Computed values

When the (103) surface plane of Hf₂Ga (space group I4/mcm, no. 140) is calculated with r2SCAN, the γ_surf is 2.2 J/m².